Calculated properties

When the band of the C-C stretch of CH3 bonded to C (mixed with the rock of CH3 bonded to C; symmetric N-C stretch of CH bonded to two C and N; the 2nd highest in wavenumber of 4 such; one mode per cell) at the reacting site after the step SiH3(NiPr2) → SiH3* + NiPr2* on Ru(0001) with no preadsorbed species (in-plane cell area of 1.0 nm²) is calculated with DFT-PBEsol (remark: such values missed their lab check in r2SCAN+rVV10; the product may have lower forms), the band position (harmonic approximation) is 913 cm^-1.

When the band of the antisymmetric N-C stretch of CH2 bonded to C and N (mixed with the rock of CH3 bonded to C; 3 modes per cell) at the reacting site after the step O-H* + Hf(NEt2)4 → O-Hf(NEt2)3* + HNEt2 on α-cristobalite SiO2(101) with 4.9 single silanols per nm² (1.6 nm² cell) is calculated with DFT-PBEsol (remark: such values missed their lab check in r2SCAN+rVV10; the product may have lower forms), the intensity-weighted band center in the harmonic approximation is 1137 cm^-1.

When the band of the bend of OH bonded to two Hf (the higher in wavenumber of 2 such; one mode per cell) at the reacting site before the step O-HfCl3* + H2O → O-HfCl2(OH)* + HCl (earlier: HfCl4 binds at O-H and loses Cl as HCl) on hydroxylated m-HfO2(-111) surface (OH coverage: 2.3 nm⁻² terminal, 2.3 nm⁻² bridging) (in-plane cell area of 1.3 nm²) is calculated with rev-vdW-DF2 (remark: such values missed their lab check in r2SCAN+rVV10), the band position (harmonic approximation) is 763 cm^-1.

When the band of the antisymmetric deformation of CH3 bonded to Al (2 modes per cell) at the reacting site after the step AlMe2(OiPr) → AlMe(OiPr)* + Me* on Mo(110) with no preadsorbed species (in-plane cell area of 1.1 nm²) is calculated with r²SCAN+rVV10 (remark: such values missed their lab check in r2SCAN+rVV10; the product may have lower forms), the intensity-weighted band center in the harmonic approximation is 1430 cm^-1 and the harmonic band position after H → D exchange is 1031 cm^-1.

When the band of the Si-H stretch of SiH bonded to three Si (4 modes per cell) at the reacting site before the step Si-H* + Hf(OMe)4 → Si-Hf(OMe)3* + MeOH on Si(100)-(2×1), with one H on each dimer atom (1.2 nm² cell) is calculated with r²SCAN+rVV10, the intensity-weighted band center in the harmonic approximation is 2157 cm^-1, the fundamental frequency in the Morse oscillator model is 2076 cm^-1 and the harmonic band position after H → D exchange is 1551 cm^-1.

When the band of the skeletal bend at C bonded to three C and Ru (the higher in wavenumber of 2 such; one mode per cell) at the reacting site after the step N-H* + Ru(EtCp)(dmpd) → N-Ru(EtCp)* + Hdmpd (dmpd = 2,4-dimethylpentadienyl) on β-Si3N4(0001) surface terminated with 6.0 NH2 and 6.0 NH per nm² (in-plane cell area of 1.5 nm²) is calculated with r²SCAN+rVV10 (remark: such values missed their lab check in r2SCAN+rVV10; the product may have lower forms), the band position (harmonic approximation) is 644 cm^-1.

We ran DFT-PBEsol on the band of the wag of CH2 bonded to C and N (mixed with the umbrella of CH3 bonded to C; 4 modes per cell) at the reacting site after the step Hf(NEtMe)4 → Hf(NEtMe)3* + NEtMe* on bare Ge(100), with buckled dimers (p(2×2)) (1.3 nm² cell) (remark: another conformer than in r2SCAN+rVV10; the product may have lower forms) and found that its intensity-weighted band center in the harmonic approximation is 1315 cm^-1.

We ran HSE06 at r²SCAN's lattice on the Na_Cd–H_i pair in cadmium(II) telluride (CdTe) (charge 0, C3v symmetry, local vibrational mode: the 2nd highest of 4, a bend or wag of H across its bond to Te, 2-fold degenerate) and found that its harmonic mode frequency ω (64-site supercell, Brillouin zone sampled at one point) is 398 cm^-1.

When the Hf_Ge–P_Ge pair in alpha-quartz germanium oxide (charge +1, C1 symmetry, local vibrational mode: the 5th highest of 9, in a phonon gap) is calculated with DFT-r2SCAN (remark: its lab check passed, but had no case like this), the harmonic wavenumber ν̃ is 671 cm^-1.

When the F_O–Si_Y pair in cubic yttrium(III) oxide (Ia-3) (charge +2, C1 symmetry, local vibrational mode: the 4th highest of 4) is calculated with DFT-r2SCAN (remark: its lab check passed, but had no case like this), the harmonic wavenumber ν̃ is 730 cm^-1 and the harmonic LVM frequency ω with ³⁰Si instead of ²⁸Si as the defect Si atom is 727 cm^-1.

We ran rev-vdW-DF2 on the band of the antisymmetric C-H stretch of CH3 bonded to N (2 modes per cell) at the reacting site after the step SiMe3* → SiMe2* + Me* (earlier: SiMe3(NMe2) dissociates at its bond to NMe2) on Ir(111) with no preadsorbed species (in-plane cell area of 1.0 nm²) (remark: such values missed their lab check in r2SCAN+rVV10; the product may have lower forms) and found that its intensity-weighted band center in the harmonic approximation is 2975 cm^-1.

When the band of the bend of OH bonded to two Al (the 3rd highest in wavenumber of 3 such; one mode per cell) at the reacting site after the step O-H* + O-Hf(OH)3* → (O)2Hf(OH)2* + H2O (earlier: HfCl4 binds at O-H and loses Cl as HCl, then H2O replaces the grafted group's Cl with OH, releasing HCl (three times)) on hydroxylated α-Al2O3(0001), with 15.3 bridging OH per nm² (1.4 nm² cell) is calculated with DFT-PBEsol (remark: such values missed their lab check in r2SCAN+rVV10; the product may have lower forms; less sure, as it couples to atoms that were held), the band position (harmonic approximation) is 881 cm^-1.

We ran PBEsol at r²SCAN's lattice on the Al_Zr–Si_Zr pair in monoclinic zirconium oxide (P21/c) (charge -1, C1 symmetry, local vibrational mode: the 2nd highest of 3) (remark: its lab check passed, but had no case like this) and found that its harmonic mode frequency ω (72-site supercell, Brillouin zone sampled at one point) is 854 cm^-1.

We ran DFT-PBEsol on the Re_W–H_i pair in 2H-tungsten(IV) selenide (P63/mmc) (2H polytype, at the measured lattice, charge 0, C2v symmetry, local vibrational mode: the 2nd highest of 3) and found that its harmonic wavenumber ν̃ is 1219 cm^-1.

When the band of the umbrella of CH3 bonded to Si (3 modes per cell) at the reacting site after the step SiMe3(NMe2) → SiMe3* + NMe2* on Cu(100) with no preadsorbed species (in-plane cell area of 1.0 nm²) is calculated with r²SCAN+rVV10 (remark: such values missed their lab check in r2SCAN+rVV10; the product may have lower forms), the intensity-weighted band center in the harmonic approximation is 1250 cm^-1 and the harmonic band position after H → D exchange is 973 cm^-1.